Simulation summary

When Co9Pd5 (P3m1) is calculated with MACE-MPA-0 (machine-learned potential), the second-order elastic constant C44 is 61.35 GPa.
When Cd3Hg2SeTe4 (I-4m2) is calculated with PBE, the second-order elastic constant C44 is 18.64 GPa, the Poisson's ratio (Hill) is 0.338, the polycrystalline longitudinal sound velocity is 2.936 km s⁻¹, the transverse elastic wave velocity in the polycrystal is 1.453 km s⁻¹ and the Debye temperature from elastic wave velocities is 148.3 K.
We ran MACE-MPA-0 (machine-learned potential) on YMn6Sn2Si2Ge2 (P6/mmm) and found that its second-order elastic constant C44 is 77.16 GPa, its maximum zone-centre vibrational frequency of the computational cell is 307.4 cm-1, its mixing enthalpy with respect to P6/mmm YMn6Sn4Ge2 and P6/mmm YMn6Si4Ge2 is 61.92 meV per atom, its Poisson's ratio (Hill) is 0.225, its polycrystalline longitudinal sound velocity is 5.559 km s⁻¹ and its transverse elastic wave velocity in the polycrystal is 3.311 km s⁻¹.
When BaAl2TiO6 (R-3) is calculated with PBE, the second-order elastic constant C44 is 22.54 GPa, the maximum zone-centre vibrational frequency of the computational cell is 639.8 cm-1, the Poisson's ratio (Hill) is 0.294, the polycrystalline longitudinal sound velocity is 6.681 km s⁻¹, the transverse elastic wave velocity in the polycrystal is 3.609 km s⁻¹ and the Debye temperature from elastic wave velocities is 499.2 K.
We ran PET-OMat-S (machine-learned potential) on Hf2TiC3 (P-3m1) and found that its second-order elastic constant C44 is 169.9 GPa.
We ran PBEsol on ordered InP0.6As0.4 (R3m) and found that its second-order elastic constant C44 is 25.81 GPa.
We ran SevenNet-0 (machine-learned potential) on BaTeS2 (P-421m) and found that its second-order elastic constant C44 is 3.88 GPa, its maximum zone-centre vibrational frequency of the computational cell is 265.4 cm-1, its Poisson's ratio (Hill) is 0.396, its polycrystalline longitudinal sound velocity is 2.708 km s⁻¹, its transverse elastic wave velocity in the polycrystal is 1.126 km s⁻¹ and its Debye temperature from elastic wave velocities is 123.3 K.
When AuSbTe2 (R3m) is calculated with PET-OMAD-S (machine-learned potential), the second-order elastic constant C44 is 27.74 GPa, the Poisson's ratio (Hill) is 0.373, the polycrystalline longitudinal sound velocity is 3.134 km s⁻¹, the transverse elastic wave velocity in the polycrystal is 1.409 km s⁻¹ and the Debye temperature from elastic wave velocities is 159.0 K.